Simulation summary

Calculations on HfV3O8 (Immm) with DFT-HSE06 (remark: doubtful: the cell and its end members may not have kept one structure) yield a mixing enthalpy with respect to P42/mnm VO2 and P42/mnm HfO2 of 2.203 meV atom⁻¹.